Simulation summary

- molybdenum monocarbide in P6̄m2, #187, substitutional Cd impurity at the Mo site (CdMo): RPBE on r2SCAN geometries (remark: not checked against measurements) solution energy (against bulk Cd and bulk Mo) 5.37 eV
- gaseous SiS, name: silicon monosulfide: binary-encounter-Bethe (BEB) theory on G0W0 levels//ωB97X-D3(BJ) (remark: not checked against measurements) electron energy at the peak of the ionization cross section 54 eV
- fluorinated MgO(111) (13.1 bridging F nm⁻²) with 6.6 HF nm⁻² adsorbed, reaction HF(g) → HF(surface, split or whole), simulation cell with a 0.92 nm² cross-section parallel to the surface: HSE06//r2SCAN+rVV10 (remark: not checked against measurements; a rebuilt layer, which a real surface needn't reach) mean reaction energy (from zero up to this coverage) -1.11 eV, mean reaction energy (from 4.4 per nm² up to this coverage) -1.43 eV
- H adatom on the Ru(101̄5) surface with an initial H areal density of 11.8 nm⁻², 1.69 nm² of surface per periodic cell: rev-vdW-DF2 (remark: this method missed its lab check on clean surfaces; the clean surface's cell may differ in width) change in adsorption energy from the clean surface (positive if weaker) 0.30 eV
- h-boron nitride, Al–Si defect pair (AlB–SiB), at the measured lattice, charge -1, atom: N with 1 B at 1.40 Å, 1 Si at 1.72 Å and 1 Al at 1.74 Å, 1.7 Å from the defect: r2SCAN ΔSCF (remark: such values missed their lab check) core-level N 1s binding-energy shift (relative to the perfect crystal) -2.66 eV, initial-state part of the N 1s shift (relative to the perfect crystal) -2.44 eV, final-state (screening) part of the N 1s shift (relative to the perfect crystal) -0.22 eV
- amorphous InZnO_x (In/Zn = 1/2), In atom (bonded to 6 O at 2.12 to 2.43 Å), non-defective cell, melt-quench realization 7: r2SCAN with semicore states (remark: such values missed their lab check, which had only other elements; a learned potential made the glass) quadrupole coupling C_Q of ¹¹⁵In 137 MHz
- amorphous In-Ga-Zn oxide (In:Ga:Zn = 3:2:1), In atom (bonded to 4 O; to 5 O without the defect; 3.29 Å from the defect) at interstitial H (charge -1; as H on metal; nearest metals Zn at 1.7 Å, In at 2.0 Å, Ga at 3.0 Å, In at 3.3 Å and Zn at 3.4 Å): r²SCAN (remark: not checked against measurements; a learned potential made the glass; usually not the lowest form at this charge; includes a lasting rearrangement of the glass; without the cell's charged background, about 0.2 eV higher per unit of positive charge; with the core hole its sign may differ) initial-state In 1s binding-energy shift (relative to its element's mean in the defect-free film) 0.26 eV, initial-state In 1s binding-energy shift (relative to the same atom without the defect) 0.04 eV
- SiHCl₃/Si-terminated NbSi₂(101̄2) with an F precoverage of 11.7 nm⁻², 1.53 nm² of surface per periodic cell: rev-vdW-DF2 (remark: this method missed its lab check on clean surfaces; the surface itself rearranges; the layer rearranges into a lower form than its reference; may include a further rebuilding of the surface) adsorption energy (negative if bound) -0.36 eV
- rock-salt lead selenide, interstitial Cl (Clᵢ): DD-RSH-CAM (remark: a lower state may be missing; the guest may have taken a host atom's site; this method missed its lab check) highest stable charge 1 e
- ferroelectric orthorhombic hafnium oxide, Mg–Mg defect pair (MgHf–MgHf), charge -1, spin 1/2, about C1 symmetry, nucleus: O with 1 O at 1.33 Å, 2 Mg at 2.25 to 2.30 Å and 1 Hf at 2.50 Å, 1.33 Å from the atom with the most spin: DD-PBE0 on HSE06 geometries (remark: this charge is never the stable one; the electron may be partly the host's own) isotropic ¹⁷O hyperfine coupling a -28.4 MHz, axial ¹⁷O hyperfine coupling b (A∥ = a + 2b) -74.3 MHz, net spin on the atom (in its Voronoi cell) 0.420 electrons
- dinickel silicide in Pnma, #62, vacancy-assisted Be migration, replacing nickel, paired with a nickel vacancy, b the shortest and c the longest axis: RPBE on r2SCAN geometries (remark: the same calculation in r2SCAN missed its lab check) activation energy of diffusion at a fixed vacancy concentration 0.86 eV
- zinc-blende Si₀.₅Ge₀.₅, substitutional Hg impurity at the Si site (HgSi), an ordered alloy, charge -1, spin 1/2, about Cs symmetry, nucleus: Si with 4 Ge at 2.40 Å, 5.97 Å from the atom with the most spin, mean of 2 alike: PBEsol on HSE06 geometries (remark: sensitive to the k-mesh; the isotropic part lacks core polarization) isotropic ²⁹Si hyperfine coupling a -8.84 MHz, axial ²⁹Si hyperfine coupling b (A∥ = a + 2b) -2.04 MHz